Simulation summary

hcp Ru (11-22)[1-100] symmetric tilt grain boundary containing Cu, one solute atom per 0.95 nm² by r2SCAN (remark: this method missed its lab check) -> ΔE_seg for the most stable segregation site, bulk Ru substitutional reference (negative = attractive) -0.25 eV